Crystal & Space group & Case & Functional & Remark & Electron affinity [eV] \\
\hline
BiSbS2I2 & Pmc21 & sheet, 2 layers & PBEsol+D3(BJ) & - & 4.57 \\
ordered In₀.₅Ga₀.₅Se & R3m & two-dimensional crystal, number of layers: 2 & HSE06@PBE & doubtful & 4.11 \\
CGa₂S(112̄0) surface & R3m & 7.0-Å-thick slab & PBE+D3(BJ) & - & 4.22 \\
zincblende BP(110) surface & F4̄3m & 7.9-Å-thick slab & HSE06 & - & 4.85 \\
ordered CdS₀.₅Se₀.₅(112̄0) surface & R3m & 6.4-Å-thick slab & LDA & - & 4.57 \\
beta-Ge₃N₄(0001) surface & - & 4.7-Å-thick slab & GGA-PBE & - & 5.71 \\
Y2ScAlO6 & R-3 & (11-20) surface, 5.5 Å film & GGA-PBEsol & - & 2.38 \\
Al₂As₂InP(100) surface & I4̄m2 & 6.1-Å-thick slab & LDA & - & 5.20 \\